DFT (LDA) run on TiOBr (space group Pmmn) finished: density of states within about 0.2 eV of the Fermi energy = 0.536 states/eV per atom
DFT-PBEsol run on (110) ordered Zr0.5Ti0.5S surface (space group P4mm), slab thickness = 7.4 Å finished: density of states within about 0.2 eV of the Fermi energy = 0.750 states/eV per atom
DFT-PBEsol run on (100) TaMo2 surface (space group Fmmm), slab thickness = 4.8 Å finished: density of states within about 0.2 eV of the Fermi energy = 1.496 states/eV per atom
DFT-PBEsol run on Sn, (110) slab, ~12 Å thick, outermost Sn replaced by Si finished: density of states within about 0.2 eV of the Fermi energy = 0.700 states/eV per atom
DFT (LDA) run on PdAu (space group P4/nmm) (remark: doubtful) finished: density of states within about 0.2 eV of the Fermi energy = 0.846 states/eV per atom
DFT-PBEsol run on TaSeTe (space group R3m) finished: density of states within about 0.2 eV of the Fermi energy = 0.815 states/eV per atom, average vF = 2.741 10⁵ m/s
PBEsol+SOC run on WMoN (space group I41md) finished: density of states within about 0.2 eV of the Fermi energy = 0.630 states/eV per atom
revPBE+D3(BJ) run on (001) CrB-type CaSi surface (space group Cmcm), slab thickness = 3.9 Å finished: density of states within about 0.2 eV of the Fermi energy = 1.185 states/eV per atom
DFT-r2SCAN run on Fe3Sn, (0001) slab, ~8 Å thick, outermost Sn replaced by Ge finished: density of states within about 0.2 eV of the Fermi energy = 0.858 states/eV per atom, spin polarization P close to the Fermi level = -55.99 %, maximum local spin moment = 2.874 μB
rev-vdW-DF2 run on Hf2TiSe6 (space group C2/m), isolated sheet, 2L finished: density of states within about 0.2 eV of the Fermi energy = 0.160 states/eV per atom
r²SCAN+D3(BJ) run on alpha-AgF2 (space group Pbca), sheet, 1 layer finished: density of states within about 0.2 eV of the Fermi energy = 0.822 states/eV per atom
DFT-PBE run on ordered Hf0.5Ti0.5Si2 (space group F222) finished: density of states within about 0.2 eV of the Fermi energy = 0.352 states/eV per atom
DFT-PBE run on TiPdSi2 (space group P21/m) finished: density of states within about 0.2 eV of the Fermi energy = 0.333 states/eV per atom
DFT-PBEsol run on RhB (space group P63/mmc), (10-10) surface, 11.6 Å film finished: density of states within about 0.2 eV of the Fermi energy = 0.205 states/eV per atom
DFT (LDA) run on B27 TiSi finished: density of states within about 0.2 eV of the Fermi energy = 0.289 states/eV per atom
DFT-r2SCAN run on LaNiC2 (space group Amm2) finished: density of states within about 0.2 eV of the Fermi energy = 0.482 states/eV per atom, average vF = 3.021 10⁵ m/s
DFT (LDA) run on VTaTe4 (space group P2/m), isolated sheet, 1-layer slab finished: density of states within about 0.2 eV of the Fermi energy = 0.680 states/eV per atom, spin polarization P close to the Fermi level = -5.48 %, maximum local spin moment = 0.899 μB
PBE+U+D3 run on SnCuO2 (space group P4mm), isolated sheet, 3L (remark: doubtful) finished: density of states within about 0.2 eV of the Fermi energy = 0.323 states/eV per atom
DFT-PBEsol run on Mg2Zn, (001) slab, ~14 Å thick, outermost Mg replaced by In (remark: doubtful) finished: density of states within about 0.2 eV of the Fermi energy = 0.386 states/eV per atom
DFT-PBEsol run on (010) PtPdGe2 surface (space group Pmc21), slab thickness = 6.1 Å finished: density of states within about 0.2 eV of the Fermi energy = 0.474 states/eV per atom
rev-vdW-DF2 run on BaMgSi (space group P4/nmm) finished: density of states within about 0.2 eV of the Fermi energy = 0.129 states/eV per atom
WC run on (110) rock-salt NbC surface, slab thickness = 12.6 Å finished: density of states within about 0.2 eV of the Fermi energy = 0.443 states/eV per atom
DFT (LDA) run on (100) VMoC surface (space group I-4m2), slab thickness = 6.2 Å finished: density of states within about 0.2 eV of the Fermi energy = 0.904 states/eV per atom
DFT-r2SCAN run on (111) Mg3Sc surface (space group Pm-3m), slab thickness = 7.8 Å finished: density of states within about 0.2 eV of the Fermi energy = 0.841 states/eV per atom